| compound | case | functional | remark | C_Q (e²qQ/h) of ¹⁷O [MHz] |
|---|---|---|---|---|
| amorphous multicomponent oxide with In, Ga and Zn cations in a mole ratio of 1:3:2 | O atom (bonded to 1 In, 1 Ga and 2 Zn; 2.90 Å from the defect) at an O vacancy (charge +2; the missing O was bonded to 1 In, 2 Ga and 1 Zn; nearest metals In at 2.1 Å, Zn at 2.3 Å, Ga at 2.4 Å, Ga at 2.4 Å and In at 2.8 Å) | HSE06 on r2SCAN geometries | such values missed their lab check; a learned potential made the glass | -2.19 |